Calculated properties

r2SCAN predicts that the cesium lithium scandium chloride Cs₂LiScCl₆ (space group Fm-3m, #225) has a formation energy of -2.4 eV/atom.
SevenNet-0 (machine-learned potential) predicts that LaEuAg₂Cu₂Ge₄ (space group C222, #21) has a formation energy of -0.5 eV/atom.
AM05 predicts that intermetallic Co₅Ag₃ (space group P3m1, #156) (spins ferromagnetic) (remark: doubtful: it includes the strain energy of another functional's geometry) has a formation energy of 0.3 eV/atom.
PBEsol gives GeCrF6 (space group R-3) a formation energy of -2.3 eV/atom.
PBEsol gives the copper silver aluminum telluride CuAgAl₂Te₄ (space group Ama2, #40) a formation energy of -0.2 eV/atom.
r2SCAN predicts that Ag₄SrCS (space group P-6m2, #187) has a formation energy of 0.4 eV/atom.
MS0 gives Ti₃GeN₂ (space group P6₃/mmc, #194) (remark: doubtful: it includes the strain energy of another functional's geometry) a formation energy of -1.4 eV/atom.
HSE06 gives Y₆Rh₂Al₅ZnGe₄ (space group Amm2, #38) a formation energy of -1.0 eV/atom.